MnFe2B4 (space group Immm) by r²SCAN+rVV10 -> density of states within about 0.2 eV of the Fermi level 0.466 states/eV per atom, spin polarisation near the Fermi level -47.41 %, largest spin moment on one atom 2.192 μB
Fe2WCSn (space group P4/mmm), under biaxial strain of -1% in the (001) plane by PET-OMat-S (machine-learned potential) -> energy relative to the unstrained cell 2.945 meV/atom, mean in-plane stress, positive in tension -3.564 GPa
V2SnO6 (space group P-31m), NSP calculation by LDA (remark: doubtful: it includes the strain energy of another functional's geometry) -> energy relative to the ferromagnetic start -5.19 meV per V atom
Rb2SbSeCl5 (space group I4mm) by PET-MAD-S 1.6 (machine-learned potential) -> bulk modulus 14 GPa
LiICl2 (space group P6_3/mmc), under an applied pressure of 2 GPa by HSE06 -> change in volume -8.884 %
CdAl4SbAs3Se (space group Pm), under biaxial strain of +1.5% in the (100) plane by HSE06 -> calculated band gap 1.52 eV
Pt2Cd2SeTe3 (space group I4/mmm) by r²SCAN -> volume 23.3 Å³ per atom
NiSe2 (space group P-3m1) by rev-vdW-DF2 -> calculated band gap 0.00 eV
Ti4CuAl5 (space group P4/mmm) by EAM (force field) (remark: without LO-TO splitting) -> highest zone-center phonon frequency 286 cm⁻¹
Co3Cu5 (space group P4/mmm) by r²SCAN -> elastic constant C44 90.91 GPa, largest spin moment on one atom 1.938 μB
Fe3Ir (space group P4/mmm) by PBEsol -> density of states within about 0.2 eV of the Fermi level 0.762 states/eV per atom, mean Fermi velocity 3.130 10⁵ m/s, spin polarisation near the Fermi level 0.00 %, shear modulus (Hill average) 101.8 GPa, Young's modulus (Hill average) 265.6 GPa, elastic constant C11 397.0 GPa
ordered Mg0.25Cd0.75Te (space group R3m) by HSE06 -> calculated smallest direct gap 1.818 eV